DFT results

| Crystal | Symmetry | System | Theory | Remark | Result |
|---|---|---|---|---|---|
| hexagonal La2O3 | - | silicon–hydrogen complex (Si_La–H_i), charge -2, C1 symmetry, local vibrational mode: the highest of 5 | r2SCAN | the structure may be metastable in r2SCAN | change in harmonic wavenumber upon deuteration at the defect's H site -307.8 1/cm; H/D wavenumber ratio in the harmonic approximation on deuteration of the defect 1.390 |
| 4H-SiC | P63mc | F on C's site next to interstitial O, 4H polytype, charge 0, Cs symmetry, local vibrational mode: the only one, an asymmetric Si-O-Si stretch | r2SCAN | may lie within the host's longitudinal optical band | harmonic ¹⁶O → ¹⁸O isotope shift for the defect O atom -38.7 1/cm |
| rutile SnO2 | P42/mnm | In on Sn's site next to N on O's site, charge +4, C1 symmetry, local vibrational mode: the 4th highest of 4, in a phonon gap | r2SCAN | its lab check passed, but had no case like this; may lie within the host's longitudinal optical band | isotopic shift in harmonic frequency on replacing the defect's ¹⁴N with ¹⁵N -2.9 1/cm |
| wurtzite GaN | P63mc | B on Ga's site next to interstitial N, charge +1, Cs symmetry, local vibrational mode: the 7th highest of 8, shared by the defect's B and N, in a phonon gap | r2SCAN | its lab check passed, but had no case like this | isotopic shift in harmonic frequency on replacing the defect's ¹⁴N with ¹⁵N -6.3 1/cm; change in harmonic wavenumber when the defect's boron-11 atom is replaced by boron-10 2.3 1/cm; harmonic ¹⁴N → ¹⁵N isotope shift for an N atom 1.65 Å from the defect B atom -1.7 1/cm |
| zircon (ZrSiO4) | - | nitrogen–phosphorus complex (NO–PSi), charge -2, Cs symmetry, local vibrational mode: the 3rd highest of 3, in a phonon gap | r2SCAN | its lab check passed, but had no case like this | isotopic shift in harmonic frequency on replacing the defect's ¹⁴N with ¹⁵N -7.3 1/cm; ¹⁶O → ¹⁸O isotope shift of the harmonic frequency for an O atom 2.56 Å from the defect N atom -17.5 1/cm |
| cubic Y2O3 | - | silicon–vacancy complex (SiY–VO), charge +3, C1 symmetry, local vibrational mode: the highest of 4 | r2SCAN | its lab check passed, but had no case like this | Δω_harm (²⁸Si→³⁰Si at defect Si) -12.2 1/cm |
| zinc-blende AlAs | F-43m | O on As's site next to O on As's site, charge +2, C2v symmetry, local vibrational mode: the 10th highest of 10 found about its light atoms, in a phonon gap | r2SCAN | its lab check passed, but had no case like this; further local modes may be missing | ¹⁶O → ¹⁸O isotope shift of the harmonic frequency (both defect O atoms substituted) -1.7 1/cm |
| CuAu-I ordered InGaAs2 | - | silicon–vacancy complex (SiGa–VAs), In and Ga in alternate (001) planes (the real alloy is mostly random), charge 0, Cs symmetry, local vibrational mode: the highest of 3 | r2SCAN | - | Δω_harm (²⁸Si→³⁰Si at defect Si) -7.1 1/cm |
| 2H-MoS2 | P63/mmc | C on S's site next to C on S's site, 2H polytype, at the measured lattice, charge -2, D3h symmetry, local vibrational mode: the highest of 4, shared by the defect's C and C | r2SCAN | - | harmonic isotopic shift Δν of the doubly labelled ¹³C₂ defect relative to the ¹²C₂ defect -26.2 1/cm |
| zinc blende GaP | F-43m | silicon–silicon complex (SiGa–SiGa), charge +1, C2v symmetry, local vibrational mode: the 4th highest of 6, shared by the defect's Si and Si | r2SCAN | a nearby empty level may soften the modes too much | isotopic shift of the harmonic frequency on replacing both ²⁸Si atoms of the defect with ³⁰Si -7.3 1/cm |
| HfZrO4 | Pc | C on O's site next to Mg on Hf's site, polar orthorhombic phase, Hf and Zr in alternate (001) planes, charge -1, at a 3-fold site of O, C1 symmetry, local vibrational mode: the only one, mainly a stretch of O-C | r2SCAN | its lab check passed, but had no case like this | harmonic isotopic shift Δν relative to ¹²C on ¹³C labeling of the defect's C atom -24.4 1/cm; ¹⁶O → ¹⁸O isotope shift of the harmonic frequency for an O atom 1.41 Å from the defect C atom -19.4 1/cm |
| α-Al2O3 | R-3c | C on Al's site next to Cl on O's site, charge +1, C1 symmetry, local vibrational mode: the 3rd highest of 3 | r2SCAN | its lab check passed, but had no case like this; may lie within the host's longitudinal optical band | harmonic isotopic shift Δν relative to ¹²C on ¹³C labeling of the defect's C atom -10.5 1/cm |
| cubic In2O3 | - | nitrogen–titanium complex (NO–TiIn), charge +2, C1 symmetry, local vibrational mode: the 2nd highest of 2 | r2SCAN | its lab check passed, but had no case like this; may lie within the host's longitudinal optical band | isotopic shift in harmonic frequency on replacing the defect's ¹⁴N with ¹⁵N -9.7 1/cm |
| 2H-WSe2 | - | oxygen–phosphorus complex (OSe–PSe), 2H polytype, at the measured lattice, charge 0, C1 symmetry, local vibrational mode: the highest of 7 | r2SCAN | - | harmonic ¹⁶O → ¹⁸O isotope shift for the defect O atom -28.1 1/cm |
| rutile TiO2 | - | vacancy–hydrogen complex (V_Ti–H_i), charge -3, Cs symmetry, local vibrational mode: the 2nd highest of 2, a bend or wag of H across its bond to O | r2SCAN | the perfect host has unstable modes in r2SCAN | ¹⁶O → ¹⁸O isotope shift of the harmonic frequency for an O atom 0.97 Å from the defect H atom -4.5 1/cm |
| zinc blende BN | - | native nitrogen interstitial (N_i), charge 0, D2 but nearly D2d symmetry, local vibrational mode: the highest of 2, mainly a stretch of N-N | r2SCAN | - | isotopic shift in harmonic frequency on replacing the defect's ¹⁴N with ¹⁵N -28.1 1/cm; ¹⁴N → ¹⁵N isotope shift of the harmonic frequency for an N atom 1.27 Å from the defect N atom -28.0 1/cm |